Formula & Space group & Method & Result \\
\hline
monoclinic Ba₂Ni₂Al & C2/c & DFT (r2SCAN) & formation energy per atom -0.08 eV atom⁻¹ \\
orthorhombic Ba(NH₃)(BH₄)₂ & Pnma & DFT (r2SCAN) & incompressibility 17 GPa \\